Simulation summary

Calculations on the aqueous cleavage of the Si-O bond of Si(OH)3-OH by HF (1 further explicit water, etchant at 1 mol/L, associative path) with r²SCAN-D4/SMD//B3LYP-D4 (remark: this method missed its lab check; the change with temperature is unreliable) yield a log10 of the pseudo-first-order Eyring rate constant per bond in s⁻¹ at 80 °C and 1 mol/L etchant of 1.1.
Calculations on the reaction GeH3(g) + H* → GeH4(g) (abstraction by a radical) at a surface Ge atom on H-covered Ge(111) (1.25 nm² cell) with HSE06-D3(BJ)//r²SCAN+rVV10 with a CCSD(T) cluster correction (remark: not checked against measurements) yield a ΔE$_{ads}$ before reaction (negative if bound) of -0.22 eV, a ΔE$_{rxn}$ from the separated reactants to the separated products of -0.58 eV, an energy of the adsorbed products relative to the separated reactants, before desorption of -0.77 eV and an energy needed to release the adsorbed product into the gas phase of 0.19 eV.
With r²SCAN+rVV10, we obtain for the reaction RuCp2 → C10H9Ru* + H* (by C-H scission; RuCp2 = bis(cyclopentadienyl)ruthenium) on bare Mo(110) (1.12 nm² cell) (remark: this method missed its lab check on barriers; crowded by its periodic images; the adsorbed molecule has a nearly broken bond) an activation barrier from the adsorbed state of 0.57 eV.
Calculations on a surface W atom (bonded to 10 W, and to O of the adsorbate; 0.1 Å above the adsorbate-free surface's top heavy atom; one of 2 alike) beside intact adsorbed Mo(CO)6 on bare W(110) slab (coverage 0.88 per nm²) with PBEsol ΔSCF on r²SCAN+rVV10 geometries (remark: its lab check passed, but had no case like this; at best metastable, as a reacted form is lower) yield a W 4f7/2 BE (vs. E$_F$, one-point calibration to experiment) of 31.37 eV and a XPS chemical shift of W 4f7/2 from the substrate component of -0.02 eV.